DFT results

formula  symmetry  system  theory  lattice constant a [Å]  lattice constant b [Å]  lattice constant c [Å]  density [g/cm³]  mean distance to the nearest neighbour [Å]  shortest distance from Al to its first shell of neighbours [Å]
CoCuAl  No. 6  under an applied pressure of 7.5 GPa  PBE  4.684  4.829  6.319  7.020  2.364  2.308